Computed values

Crystal	Space group	Case	Theory	Co–Co bond length (most elongated bond, biaxial strain ε = 0%) [angstrom]	Co–Co bond length (most elongated bond, biaxial strain ε = 0.8%) [angstrom]	Co–Co bond length (most elongated bond, biaxial strain ε = 2%) [angstrom]	Co–Co bond length (most elongated bond, biaxial strain ε = 4%) [angstrom]	Co–Co bond length (most elongated bond, biaxial strain ε = 6%) [angstrom]
cobalt metal	P6<sub>3</sub>/mmc	in biaxial tension in (10-10), equal strains in the plane, free along its normal	GGA-PBEsol	2.457	2.477	2.506	2.556	2.605